Computed values

monoclinic GaLiSeS (space group Cc, monoclinic) by r2SCAN → elastic constant (C11) 69.1 GPa, elastic constant (C12) 21.2 GPa, elastic constant (C13) 38.4 GPa, elastic constant (C22) 69.0 GPa, elastic constant (C23) 38.6 GPa, elastic constant (C33) 62.3 GPa